Calculated properties

| Compound | Case | Theory | Remark | Result |
|---|---|---|---|---|
| amorphous HfO2 bearing 6.7 fluorine atoms per square nanometer | intact adsorbed MoO2Cl2, coverage = 0.84/nm2 | r2SCAN on r2SCAN+rVV10 geometries | one small patch, and a learned potential made the glass; the surface is metastable, as it has a lower form; at best metastable, as a reacted form is lower | adsorbate-induced vacuum level shift relative to the adsorbate-free surface -0.54 eV |
| adsorbate-free 4H-SiC(11-20) surface | surface Si atom (bonded to 3 C, and to C of the adsorbate; 0.1 Å above the adsorbate-free surface's top heavy atom) beside reacted InMe3 (split into CH3In (on C and Si), CH3 (on Si) and CH3 (on C)), coverage = 0.93/nm2 | HSE06 ΔSCF on r2SCAN+rVV10 geometries | its lab check passed, but had no case like this; other products may be lower | Si 2p3/2 binding energy (referenced to the vacuum level of the adsorbate-free surface, calibrated to one measured line) 105.03 eV; Si 2p3/2 binding energy shift relative to the substrate peak -0.53 eV |
| the reactant complex of the gas-phase ligand exchange RuCl2(CO)3 + Zn(C2H5)2 → Ru(C2H5)Cl(CO)3 + Zn(C2H5)Cl | singlet | ωB97X-D3(BJ) | - | separation of the zinc and chlorine atoms between which the reaction forms a bond 2.63 Å; Mayer bond order of the Zn–Cl bond formed in the reaction 0.24 |
| AlCl3 adsorbate on the NiAl(110) slab with mixed Al–Ni termination and a pre-existing adlayer of 8.5 CO units per nm² | lateral cell area: 0.94 nm² | r2SCAN+rVV10//rev-vdW-DF2 | the same calculation in rev-vdW-DF2 missed its lab check on clean surfaces; it binds differently on the clean surface | shift in adsorption energy vs. the clean surface (positive if weaker) 1.03 eV |